DD-PBE0 on HSE06 geometries run on monoclinic ZrO₂ [P2₁/c], (V_{O}–F_{O}) defect complex, charge 0, spin 1/2, on the O site with 4 Zr at a mean 2.21 Å and the O site with 3 Zr at a mean 2.09 Å, about C1 symmetry, nucleus: Zr with 6 O at 2.04 to 2.31 Å, 3.33 Å from the atom with the most spin (remark: hardly checked against measurements for such a metal; the orbital term is left out, and may be large; the isotropic part lacks core polarization) finished: ⁹¹Zr dipolar hyperfine term T (A∥ = a_iso + 2T) = 3.00 MHz
PBEsol on HSE06 geometries run on HfZrO4 [Pc], C on O's site next to interstitial H, polar orthorhombic phase, Hf and Zr in alternate (001) planes, charge 0, spin 1/2, on the O site with 2 Hf and 1 Zr at a mean 2.11 Å, about C1 symmetry, nucleus: Zr with 6 O at 2.05 to 2.29 Å and 1 C at 2.30 Å, 2.3 Å from the atom with the most spin (remark: this charge is never the stable one; the isotropic part lacks core polarization) finished: ⁹¹Zr dipolar hyperfine term T (A∥ = a_iso + 2T) = -9.10 MHz